DFT-HSE06 predicts that Cs2InSb (space group Amm2) has a calculated least direct gap of 0.59 eV, a calculated band gap with spin-orbit coupling of 0.49 eV and a calculated least direct gap with spin-orbit coupling of 0.49 eV.
r²SCAN+rVV10 gives C18H10F12I2N2 (space group P-1) a calculated least direct gap of 2.84 eV and a calculated band gap with spin-orbit coupling of 2.83 eV.
DFT-HSE06 gives GaNaTe₂ (space group I4/mcm, tetragonal) a calculated least direct gap of 1.03 eV, a calculated band gap with spin-orbit coupling of 0.76 eV and a calculated least direct gap with spin-orbit coupling of 1.04 eV.
DFT-HSE06 gives C11H15N5OS2 (space group P-1) a calculated least direct gap of 4.52 eV and a calculated band gap with spin-orbit coupling of 4.52 eV.
DFT-HSE06 predicts that ThBrCl₃ (space group Cmcm, orthorhombic) has a calculated least direct gap of 4.30 eV, a calculated band gap with spin-orbit coupling of 4.17 eV and a calculated least direct gap with spin-orbit coupling of 4.25 eV.
DFT-HSE06 gives Sc₂CF₂ (space group P-3m1, trigonal) a calculated least direct gap of 2.38 eV and a calculated band gap with spin-orbit coupling of 1.85 eV.
DFT-HSE06 gives Hg2AsBr (space group Pmma) a calculated least direct gap of 1.09 eV, a calculated band gap with spin-orbit coupling of 1.16 eV and a calculated least direct gap with spin-orbit coupling of 1.16 eV.
DFT-HSE06 predicts that MoNbRbO₆ (space group P3, trigonal) has a calculated least direct gap of 4.71 eV and a calculated band gap with spin-orbit coupling of 4.59 eV.